Calculated properties

| Crystal | Symmetry | Theory | Result |
|---|---|---|---|
| orthorhombic Mg4SnSe5 | Immm, no. 71 | MS1 | ΔEf -1.08 eV/atom |
| rhombohedral SrPtZn2 | R3m, no. 160 | HSE06 | theoretical band gap Eg 0.00 eV |
| orthorhombic LiHSe | Ama2, no. 40 | HSE06 | lowest zone-center optical phonon frequency (negative if imaginary) 80.09 cm-1 |
| monoclinic Al2S3 | C2/m, no. 12 | PET-OMat-S (machine-learned potential) | lowest zone-center optical phonon frequency (negative if imaginary) 81.22 cm-1 |